First-principles data

When the Al_N substitution in the TiN(001)/amorphous Al2O3/TiN(001) sandwich (interface 1, 1.8 Å from the electrode's outermost plane, site bonded to 1 Al and 5 Ti, 8.6×10¹³ /cm²) is calculated with LAK (remark: one site in one model; the defect moves or rebonds away from this site; includes a wider rearrangement of the stack; only its sign was checked against measurements), the shift of the electron barrier (positive if the effective work function rises) is -0.32 eV.
We ran DFT-PBEsol on interstitial O in a stack of amorphous ZrO2 between TiN(001) electrodes (3.2 Å inside the electrode from interface 1, 8.6×10¹³ per cm²) (remark: one site in one model; the oxide holds a little charge at the Fermi level; only its sign was checked against measurements) and found that its shift of the electron barrier (positive if the effective work function rises) is -0.02 eV.
When the Al_Hf substitutional defect in the TiN(111)/m-HfO2(001)/TiN(111) heterostructure (in m-HfO2, 3.1 Å from the outermost atomic plane of the electrode at interface 1, coordinated by 6 O, 6.3×10¹³ cm⁻²) is calculated with DFT-r2SCAN (remark: one site in one model; only its sign was checked against measurements), the shift of the electron barrier (positive if the effective work function rises) is 0.01 eV.
We ran LAK on La on Zr's site in a stack of orthorhombic Hf0.5Zr0.5O2 between TiN(111) electrodes with 5.6 more O per nm² (2.9 Å from the electrode's outer plane at interface 2, at a site bonded to 6 O, 6.3×10¹³ per cm²) (remark: one site in one model; the oxide holds a little charge at the Fermi level; only its sign was checked against measurements) and found that its shift of the electron barrier (positive if the effective work function rises) is 0.13 eV.
When oxygen interstitial in an tungsten(110)/amorphous Al2O3/tungsten(110) stack (interface 2, 1.5 Å from the electrode's surface plane, 8.8×10¹³ /cm²) is calculated with LAK (remark: one site in one model; only its sign was checked against measurements), the shift of the electron barrier (positive if the effective work function rises) is 0.18 eV.
When the Si_Hf substitution in the Ti3AlC(001)/amorphous HfO2/Ti3AlC(001) sandwich (3.2 Å from the electrode's outer plane at interface 1, in the amorphous HfO2, at a site bonded to 1 Al + 5 O, 7.2×10¹³ per cm²) is calculated with DFT-r2SCAN (remark: one site in one model; another form of the defect shifts it differently; the oxide holds a little charge at the Fermi level; only its sign was checked against measurements), the shift of the electron barrier (positive if the effective work function rises) is -0.25 eV.
When the Si_Hf defect in a W(110)/monoclinic HfO2(010)/W(110) capacitor (O excess of 5.6 nm⁻²) (2.0 Å from the electrode surface plane at interface 1, coordinated by 6 O, 9.4×10¹³ cm⁻²) is calculated with DFT-PBEsol (remark: one site in one model; includes another atom's leaving its site; includes a wider rearrangement of the stack; another form of the defect shifts it differently; only its sign was checked against measurements), the shift of the electron barrier (positive if the effective work function rises) is 0.23 eV.
We ran DFT-PBEsol on the C_O substitution in the TaN(001)/amorphous HfO2/TaN(001) sandwich (interface 1, 2.1 Å from the electrode's outermost plane, site bonded to 3 Hf and 1 Ta, 8.0×10¹³ /cm²) (remark: one site in one model; only its sign was checked against measurements) and found that its shift of the electron barrier (positive if the effective work function rises) is -0.03 eV.